According to r²SCAN+rVV10, AlSb (100) (F-43m) covered by SrSe (100) (Fm-3m) has a work of separation of 0.715 J/m², a shortest interfacial contact distance of 2.53 Å and an interface dipole Δ of -2.11 eV.
According to r²SCAN+rVV10, BaF2 (111) (Fm-3m) covered by Ge2ON2 (110) (Cmc21) has a work of separation of 1.09 J/m², a shortest interfacial contact distance of 1.81 Å and an interface dipole Δ of 2.15 eV.
According to r²SCAN+rVV10, F-43m InAs(110) on R-3m KErTe2(10-14) has a work of separation of 0.578 J/m², a shortest interfacial contact distance of 2.91 Å and an interface dipole Δ of 0.662 eV.
At the r²SCAN+rVV10 level, PrB6 (111) (Pm-3m) covered by W (111) (Im-3m) shows a work of separation of 3.13 J/m², a shortest interfacial contact distance of 2.06 Å and a V_CPD of 0.239 eV.
According to r²SCAN+rVV10, LiNbO2 (0001) (P63/mmc) covered by TiAl3 (101) (I4/mmm) (remark: this method failed a lab check: work of separation) has a work of separation of 0.711 J/m².
At the r²SCAN+rVV10 level, Ag (110) (Fm-3m) covered by Co2MnGa (110) (Fm-3m) shows a work of separation of 2.58 J/m², a shortest interfacial contact distance of 2.58 Å and a V_CPD of 0.509 eV.
At the r²SCAN+rVV10 level, InGa3N4 (010) (Cm) [wurtzite (11-20)] covered by AlN (10-10) (P63mc) shows a work of separation of 2.08 J/m², a shortest interfacial contact distance of 1.93 Å and an interface dipole Δ of -0.0458 eV.
At the r²SCAN+rVV10 level, P4/nmm BaHfN2(001) on F-43m GaAs(100) shows a work of separation of 1.29 J/m², a shortest interfacial contact distance of 1.96 Å and an interface dipole Δ of -3.53 eV.